First-principles data

crystal & case & theory & remark & length of the shortest hafnium–fluorine bond [Å] & max. Hf-F bond distance [Å] & length of the shortest hafnium–oxygen bond [Å] & max. Hf-O bond distance [Å] \\
\hline
fluorinated m-HfO₂(1̄11) slab with 18.3 F atoms per nm² of surface & surface Hf atom (bonded to 4 F and 4 O; 2.2 Å below the adsorbate-free surface's top heavy atom) beside intact adsorbed W(CO)6, surface coverage 0.76 nm⁻² & r2SCAN+rVV10 & the surface is metastable, as it has a lower form; a bond of the surface opens & 1.89 & 2.23 & 2.10 & 2.40 \\